Simulation summary

## anti-K2NiF4-type Ca4Sb2O, +1.6% biaxial strain parallel to (001), zero out-of-plane strain
HSE06@PBE results
theoretical band gap: 1.67 eV

## CaHgOS (P63mc), -1.6% equibiaxial strain in (0001)
mBJ results
theoretical band gap: 2.01 eV

## chromium iron boride CrFeB8 (P2/m), +2.4% biaxial strain parallel to (001), zero out-of-plane strain
GGA-PBE results
theoretical band gap: 0.00 eV

## lithium calcium antimonide LiCaSb (P4/nmm)
HSE results
theoretical band gap: 1.47 eV